LAK on r2SCAN geometries run on amorphous InGaZnO4 of low density (4.75 g/cm³), In atom (bonded to 5 O; to 6 O without the defect; 2.56 Å from the defect) at an O vacancy (charge +2; the missing O was bonded to 3 In and 1 Ga; nearest metals In at 2.4 Å, In at 2.6 Å, Ga at 2.7 Å, In at 3.0 Å and Zn at 3.6 Å) (remark: such values missed their lab check, which had only other elements; a learned potential made the glass; the structure isn't a minimum in HSE06; includes a lasting rearrangement of the glass) finished: quadrupole coupling C_Q of ¹¹⁵In = 132 MHz